When the AcBbA BcCaB structure of bilayer α-In2Se3 with octahedral sides out and tetrahedral sides in (-1% equibiaxial strain, bottom-up stacking notation, uppercase anions) is calculated with HSE06 on r2SCAN+rVV10 geometries (remark: not checked against measurements; a layer's own planes slip at some shifts, so it may keep its form only by symmetry), the valence band edge position EV relative to E_vac above the slab (at 0.26 of the path from Γ to M) is -6.889 eV, the layer 1 character of the valence-band maximum (bottom layer = 1) is 15 %, the layer 2 character of the valence-band maximum (bottom layer = 1) is 85 %, the EC(Γ) − E_vac,top is -5.579 eV, the contribution of layer 1 from the bottom to the conduction band minimum is 49 % and the contribution of layer 2 from the bottom to the conduction band minimum is 51 %. We ran rev-vdW-DF2 with spin-orbit coupling on a 5-layer stack of MoS2 in AbA CaC BcB AbA BaB stacking (sites labeled bottom to top, uppercase for anions and lowercase for cations) (remark: not checked against measurements) and found that its energy of the valence band top at the Gamma point measured from the vacuum level above is -5.430 eV, its layer 1 character of the valence-band maximum (bottom layer = 1) is 18 %, its layer 2 character of the valence-band maximum (bottom layer = 1) is 47 %, its layer 3 character of the valence-band maximum (bottom layer = 1) is 28 %, its layer 4 character of the valence-band maximum (bottom layer = 1) is 7 % and its layer 5 character of the valence-band maximum (bottom layer = 1) is 1 %. When a parallel heterobilayer of PtSe2 on ZrS2 with AbC AbC stacking (stacking listed bottom to top, anions in uppercase, layers strained to a common in-plane lattice constant) is calculated with rev-vdW-DF2 with spin-orbit coupling (remark: not checked against measurements), the VBM relative to the vacuum level above (at 0.17 of the way from Γ to K) is -5.622 eV, the layer 1 character of the valence-band maximum (bottom layer = 1) is 6 %, the layer 2 character of the valence-band maximum (bottom layer = 1) is 94 %, the E_CBM(M) − E_vac (top side) is -5.430 eV, the contribution of layer 1 from the bottom to the conduction band minimum is 98 % and the contribution of layer 2 from the bottom to the conduction band minimum is 2 %. When the 2D heterojunction of monolayer BN and polar α-In2Se3-structured monolayer Al2Se3 (√7×√7 on √3×√3 cells, rotated by 11°, the polar layer strained to fit, the polar layer's dipole away from BN, which lies on its sixfold side) is calculated with optB86b-vdW (remark: not checked against measurements), the valence-band maximum (VBM) vs. vacuum above the slab is -5.983 eV and the CBM energy referenced to the top-surface vacuum level is -4.925 eV. When monolayer NbOCl2 in the NbOI2 structure (with -4% biaxial strain applied, after relaxing an initially polar structure) is calculated with r²SCAN (remark: not checked against measurements; it has no polar well), the valence-band maximum (VBM) vs. vacuum above the slab is -6.310 eV and the CBM energy referenced to the top-surface vacuum level is -5.233 eV. When a 5-layer stack of BN in Ab Ca Bc Cb Ba stacking (sites labeled bottom to top, uppercase for anions and lowercase for cations) is calculated with optB86b-vdW (remark: not checked against measurements), the valence-band maximum (VBM) vs. vacuum above the slab is -5.886 eV and the CBM energy referenced to the top-surface vacuum level is -1.686 eV. When a bilayer of WSSe (S-W-Se from the bottom) on MoSe2 in AbA BaB stacking (sites lettered from the bottom, anions in capitals, strained to a common lattice) is calculated with HSE06 on r2SCAN+rVV10 geometries (remark: not checked against measurements), the energy of the valence band top at the Gamma point measured from the vacuum level above is -4.933 eV, the layer 1 character of the valence-band maximum (bottom layer = 1) is 50 %, the layer 2 character of the valence-band maximum (bottom layer = 1) is 50 %, the E_CBM(K) − E_vac (top side) is -3.443 eV, the contribution of layer 1 from the bottom to the conduction band minimum is 0.00 % and the contribution of layer 2 from the bottom to the conduction band minimum is 100 %. When 5-layer WS2 with AbA BaB AcA BaB AbA stacking (sites labeled bottom to top, uppercase for anions and lowercase for cations) is calculated with rev-vdW-DF2 with spin-orbit coupling (remark: not checked against measurements), the energy of the valence band top at the Gamma point measured from the vacuum level above is -5.329 eV, the layer 1 character of the valence-band maximum (bottom layer = 1) is 4 %, the layer 2 character of the valence-band maximum (bottom layer = 1) is 24 %, the layer 3 character of the valence-band maximum (bottom layer = 1) is 43 %, the layer 4 character of the valence-band maximum (bottom layer = 1) is 24 % and the layer 5 character of the valence-band maximum (bottom layer = 1) is 4 %. When a WS2/MoS2/WS2 trilayer with AbA CaC AcA stacking (bottom to top) (stacking listed bottom to top, anions in uppercase, layers strained to a common in-plane lattice constant) is calculated with HSE06 on r2SCAN+rVV10 geometries (remark: not checked against measurements), the energy of the valence band top at the Gamma point measured from the vacuum level above is -5.715 eV, the layer 1 character of the valence-band maximum (bottom layer = 1) is 34 %, the layer 2 character of the valence-band maximum (bottom layer = 1) is 46 %, the layer 3 character of the valence-band maximum (bottom layer = 1) is 20 %, the E_CBM(K) − E_vac (top side) is -4.210 eV and the contribution of layer 1 from the bottom to the conduction band minimum is 0.00 %. We ran rev-vdW-DF2 on AbA-BcB-AbA-CaC-AcA-stacked 5-layer WSe2 (sites labeled bottom to top, uppercase for anions and lowercase for cations) (remark: not checked against measurements) and found that its valence-band maximum (VBM) vs. vacuum above the slab is -5.023 eV and its CBM energy referenced to the top-surface vacuum level is -3.998 eV. When a 5-layer stack of MoSe2 in AbA BcB AbA BcB AbA stacking (sites lettered from the bottom, anions in capitals) is calculated with rev-vdW-DF2 (remark: not checked against measurements), the valence-band maximum (VBM) vs. vacuum above the slab is -5.191 eV and the CBM energy referenced to the top-surface vacuum level is -4.282 eV. When AbC AcB-stacked antiparallel bilayer ZrSe2 (+4% equibiaxial strain, bottom-up stacking notation, uppercase anions) is calculated with optB86b-vdW (remark: not checked against measurements), the valence-band maximum (VBM) vs. vacuum above the slab is -5.964 eV and the CBM energy referenced to the top-surface vacuum level is -5.195 eV. We ran HSE06 on r2SCAN+rVV10 geometries on monolayer H-MoTe2 on a polar monolayer of CuInP2S6 (√3×√3 on 1×1 cells, rotated by 30°, the polar layer strained to fit, the polar layer's dipole away from H-MoTe2, which lies on its side without the Cu) (remark: not checked against measurements) and found that its valence band maximum relative to the vacuum above (at Γ in the supercell's folded zone) is -5.223 eV, its layer 1 character of the valence-band maximum (bottom layer = 1) is 0.00 %, its layer 2 character of the valence-band maximum (bottom layer = 1) is 100 %, its CBM energy vs. upper vacuum level (supercell Γ point) is -4.258 eV, its contribution of layer 1 from the bottom to the conduction band minimum is 96 % and its contribution of layer 2 from the bottom to the conduction band minimum is 4 %. We ran r2SCAN+rVV10 on monolayer InSe on a polar monolayer of α-In2Se3-type Al2Te3 (1×1 on 1×1 cells, the polar layer strained to fit, the polar layer's dipole towards InSe, which lies on its fourfold side) (remark: not checked against measurements; rough, as the gap is nearly or fully closed) and found that its valence band edge position EV relative to E_vac above the slab (at 0.26 of the path from Γ to M) is -4.303 eV, its layer 1 character of the valence-band maximum (bottom layer = 1) is 100 %, its layer 2 character of the valence-band maximum (bottom layer = 1) is 0.00 %, its EC(Γ) − E_vac,top is -4.157 eV, its contribution of layer 1 from the bottom to the conduction band minimum is 7 % and its contribution of layer 2 from the bottom to the conduction band minimum is 93 %. When single-layer WS2 stacked on polar single-layer CuGaP2Se6 (2×2 overlayer on a 1×1 polar substrate strained to fit, Cu side up, substrate P↑ (toward WS2)) is calculated with rev-vdW-DF2 with spin-orbit coupling (remark: not checked against measurements), the valence band maximum relative to the vacuum above (at Γ in the supercell's folded zone) is -5.604 eV, the layer 1 character of the valence-band maximum (bottom layer = 1) is 99 %, the layer 2 character of the valence-band maximum (bottom layer = 1) is 1 %, the CBM energy vs. upper vacuum level (supercell Γ point) is -4.712 eV, the contribution of layer 1 from the bottom to the conduction band minimum is 93 % and the contribution of layer 2 from the bottom to the conduction band minimum is 7 %. We ran rev-vdW-DF2 with spin-orbit coupling on the 2D heterojunction of monolayer WSe2 and polar α-In2Se3-structured monolayer In2S3 (2×2 top layer, 30° interlayer rotation, √3×√3 polar bottom layer strained to fit, its intrinsic dipole pointing away from WSe2 above its sixfold side) (remark: not checked against measurements; rough, as the gap is nearly or fully closed) and found that its valence band maximum relative to the vacuum above (at K in the supercell's folded zone) is -5.091 eV, its layer 1 character of the valence-band maximum (bottom layer = 1) is 1 %, its layer 2 character of the valence-band maximum (bottom layer = 1) is 99 %, its CBM energy vs. upper vacuum level (supercell Γ point) is -5.271 eV, its contribution of layer 1 from the bottom to the conduction band minimum is 70 % and its contribution of layer 2 from the bottom to the conduction band minimum is 30 %.